Calculated properties

| crystal | symmetry | system | functional | remark | result |
|---|---|---|---|---|---|
| C6H4F8N2O6 | P-1, No. 2 | uniaxial ε_[100] = -1.5%, ε⊥ = 0 | rVV10 | doubtful | direction-averaged hole mass mh (harmonic mean) 7.973 m_0 |
| Ag2InSbSe4 | Aem2 | - | PBEsol | doubtful | direction-averaged hole mass mh (harmonic mean) 0.840 m_0 |
| AgCd2GaS4 | I-42m | - | PBEsol | - | direction-averaged hole mass mh (harmonic mean) 0.353 m_0 |
| SnS2 (tin(IV) sulfide) | P21/c, No. 14 | - | PBEsol | - | direction-averaged hole mass mh (harmonic mean) 0.606 m_0 |
| K2HgSiTe4 | I-42m | +1.5% uniaxial strain along [001], other dimensions held | MVS | doubtful | direction-averaged hole mass mh (harmonic mean) 0.795 m_0 |
| BeHg3S4 | P-43m, No. 215 | - | GLLB-SC | - | direction-averaged hole mass mh (harmonic mean) 0.946 m_0 |
| Mg3S4Te2Zn3 | P3m1, No. 156 | - | AM05 | - | direction-averaged hole mass mh (harmonic mean) 0.386 m_0 |
| AlGa7Se6Te2 | P3m1, No. 156 | - | r2SCAN+D3(BJ) | - | direction-averaged hole mass mh (harmonic mean) 0.342 m_0 |
| Cs2H2Te | C2/c | +1% biaxial strain in the (010) plane | HSE06 | doubtful | direction-averaged hole mass mh (harmonic mean) 2.044 m_0 |
| CSe2 (carbon diselenide) | P42/mnm, No. 136 | - | MS2 | doubtful | direction-averaged hole mass mh (harmonic mean) 0.980 m_0 |
| La2MgO6Zr | R-3, No. 148 | - | PBEsol | - | direction-averaged hole mass mh (harmonic mean) 1.108 m_0; median optical excitation energy 8.073 eV |
| SrSnO3 (strontium tin oxide) | Imma, No. 74 | +3.6% uniaxial deformation along [010] | GLLB-SC | doubtful | direction-averaged hole mass mh (harmonic mean) 2.047 m_0 |